monoclinic HfZr5P2As2 [Cm, No. 8] by r2SCAN+D3(BJ)+SOC (remark: doubtful: it includes the strain energy of another functional's geometry) → energy of mixing from Hf3PAs and Zr3PAs in the Cmcm structure 4.716 meV/atom
orthorhombic CuGeO3, sheet, 2 layers thick by SCAN+rVV10 (remark: not the ground state) → largest spin moment on one atom 0.699 μB
MnFe4Ni [Amm2], (010) surface, 8.5 Å film by MEAM (force field) → surface energy 2.25 J/m2
tetragonal Ta2Sn [I4/mmm, No. 139] by r²SCAN → lattice constant a 3.543 Å, lattice constant c 9.065 Å, density 14.02 g/cm³, mean distance to the nearest neighbour 2.895 Å, shortest distance between two atoms 2.864 Å
orthorhombic Ti4MoSi3 [Cmmm, No. 65], neutral O_i defect, supercell of 32 atoms by HSE → density of states within about 0.4 eV of the Fermi level 0.538 states/eV per atom
HfNi11P [C2/m], neutral Ni vacancy (next to 2 Hf, 9 Ni and 1 P), 26-atom cell by HSEsol → density of states within about 0.4 eV of the Fermi level 0.644 states/eV per atom
tetragonal CaAg2SnS4 [I-42m, No. 121], neutral Ca_i defect, supercell of 32 atoms by r²SCAN → largest shift of a host atom 1.915 Å
(110)-oriented cubic CoAgAl2 surface [Fm-3m, No. 225], film thickness 6.4 Å by GGA-PBEsol → work function 4.69 eV
orthorhombic Al5P4Sb [Imm2, No. 44] by HSE → calculated band gap 1.13 eV
trigonal TaNbCN [P3m1, No. 156], neutral V_Ta defect (next to 3 C and 3 N), supercell of 48 atoms by GGA-PBEsol → density of states within about 0.4 eV of the Fermi level 0.358 states/eV per atom
(100)-oriented tetragonal HfNbSn surface [I4/mmm, No. 139], film thickness 8.0 Å by r²SCAN → mean distance to the nearest neighbour 2.871 Å, distance between the film's outermost nuclei 6.951 Å, shortest distance between two atoms 2.740 Å
Cs5AuAs2 [R-3m], (11-20) surface, 15.3 Å film by HSE12 → ionization energy 2.09 eV
Sr4Sb2N, (100) film, thickness ≈ 10 Å, indices referred to the ordered cell, P substituted for the outermost Sb by HSE → calculated band gap 0.00 eV
rhombohedral Sn3PtS8 [R-3m, No. 166], neutral Pt_S defect (next to 3 Sn), 24-atom supercell, referenced to the pure elements by GAM (remark: doubtful: it includes the strain energy of another functional's geometry) → defect formation energy 1.16 eV
RhPt4Al5 [P4/m], (101) surface, 11.3 Å film by GGA-PBEsol → surface energy 1.76 J/m2
Nb2NiAl3 [P63/mmc], (10-10) surface, 13.3 Å film by HSE → work function 4.14 eV